CeCr2CSi2 (P4/mmm), neutral C interstitial, 24-atom cell by DFT (PBEsol) -> maximum displacement of a host atom from its unrelaxed position 0.153 angstrom
Y3SbO7 (#63), Sn(Sb) defect, 1/4 substitution by HSE06 hybrid DFT (remark: doubtful: it includes the strain energy of another functional's geometry) -> energy of substitution 2.46 eV
ScRuNiZn (F-43m), Hf substituting for Sc, 1 in 8 by HSE06 hybrid DFT -> average DOS within approximately ±0.4 eV of the Fermi level 0.395 states/eV per atom
AlB3N4 (R3m), (11-20) surface, 5.4 Å film by HSE12 -> ionization potential 6.55 eV
PbAt2 (#166), sheet, 3 layers thick by DFT-LDA -> CBM effective mass 0.17 m0
Au2CaBaAs2 (11-20) surface (#164), 6.7 Å thin film by HSEsol+SOC -> electron affinity (EA) 3.83 eV
Ti3Ba4O10 (#42), As(O) defect (site 3 of 4), 1/20 substitution by r²SCAN+SOC -> calculated largest energy gap near the Fermi level 0.709 eV, calculated electronic gap between occupied and empty levels 0.000 eV
Pt4HfSe9Te (#156), neutral V(Se) defect (site 6 of 9), 45 atoms per supercell, pure elements as reference by r²SCAN+D3(BJ) -> formation energy E_f 2.14 eV
Ru5W (10-10) surface (#189), 4.1 Å thin film by DFT (PBEsol) -> WF 4.63 eV
hexagonal Nb5Si3, Bi(Si) defect, 1/12 substitution by r²SCAN-L (remark: doubtful: it includes the strain energy of another functional's geometry) -> energy of substitution 2.89 eV
La2MnIr3Si4 (P-4m2), neutral Si vacancy (site 2 of 3), 30-atom cell by r2SCAN meta-GGA -> mean outward displacement of first-shell atoms from the defect site -0.059 angstrom, maximum displacement of a host atom from its unrelaxed position 0.061 angstrom
InGa4PSb4 (R3m), neutral P-on-Sb antisite (site 3 of 4), 30-atom cell by r2SCAN meta-GGA -> mean outward displacement of first-shell atoms from the defect site -0.205 angstrom, maximum displacement of a host atom from its unrelaxed position 0.220 angstrom
CuAgBaS2 (#67) by MACE-MPA-0 (machine-learned potential) -> K0 48 GPa
AlGa2AsSe3 (010) surface (#8), 7.7 Å thin film by DFT-LDA (remark: doubtful: the cells may differ in a second way, such as a distortion that only some of them made, so their differences needn't come from the stated change) -> calculated bandgap energy 1.58 eV
ScFeCo2Sb2 (Pmn21), Pd substituting for Co (next to 1 Fe, 4 Sb and 3 Sc), 1 in 8 by DFT (PBEsol) -> energy of substitution -0.50 eV
PdRh3Sr2Ge4 (#115), neutral H(i) defect, 30 atoms per supercell, pure elements as reference by HSE06 hybrid DFT (remark: doubtful: it includes the strain energy of another functional's geometry) -> formation energy E_f 0.15 eV
AlPt2Mg (100) surface (#139), 8.2 Å thin film by HSE03+SOC -> calculated bandgap energy 0.00 eV
Pt2YB (#153), Ni(Pt) defect, 1/18 substitution by MACE-MPA-0 (machine-learned potential) -> energy of substitution 1.02 eV
Ca3Ag4Al7 (P-1), neutral Ag-on-Al antisite (6-fold site), 28-atom cell, from the pure elements by HSE06 hybrid DFT (remark: doubtful: it includes the strain energy of another functional's geometry) -> formation energy E_f 0.00 eV
PbAg2Br4 (#12) by HSE06 hybrid DFT -> calculated largest energy gap near the Fermi level 3.432 eV, calculated electronic gap between occupied and empty levels 3.432 eV
β-Bi2Rh, neutral O(i) defect, in the bismuth-rich limit, using a cell of 24 atoms by HSE06 hybrid DFT (remark: doubtful: it includes the strain energy of another functional's geometry) -> formation energy E_f 0.07 eV
Hf3Ta2S2Se8 (P1) by r²SCAN+D3(BJ) -> a-axis lattice constant 3.608 angstrom, unit-cell parameter b 8.855 angstrom, lattice constant c 11.34 angstrom
Sn3NiSr (#107) by PET-OMat-S (machine-learned potential) -> formation energy per atom -0.44 eV/atom
ZnAg2Sr (11-20) surface (#160), 6.8 Å thin film by HSE06 hybrid DFT -> calculated bandgap energy 0.00 eV